At the r²SCAN level, the silicon-hafnium pair (Si_La–Hf_La) in A-La2O3 (q = +2) (remark: such values missed their lab check, which had only other elements) shows an initial-state La 3d binding-energy shift from the perfect crystal (one atom 3.2 Å from the defect's centre, the lower in value of 2 sorts there) of 0.47 eV, an initial-state La 3d binding-energy shift from the perfect crystal (one atom 3.2 Å from the defect's centre, the higher in value of 2 sorts there) of 0.53 eV and an initial-state La 3d binding-energy shift from the perfect crystal (mean over 2 atoms 5.0 Å from the defect's centre) of -0.04 eV.